Calculated properties

formula, symmetry, system, functional, result
LiSbS, "P21/m, monoclinic", -, PET-OMAD-S (machine-learned potential), bulk modulus 27 GPa
Pt2Pd2Sn, -, "(100) film, about 9 Å thick ({100} on the underlying tetragonal axes), with Co for the outermost Pd", hybrid DFT (HSE06), calculated band gap 0.00 eV
TiSnS4(110), "Imma, orthorhombic", 5.0 Å film, DFT (r2SCAN), mean distance to the nearest neighbour 2.349 Å; distance between the film's outermost nuclei 3.342 Å; shortest distance between two atoms 2.258 Å
Ta2WS5Se, "Cm, monoclinic", "P_S defect (site 3 of 3), 1 in 20", rVV10, substitution energy 1.99 eV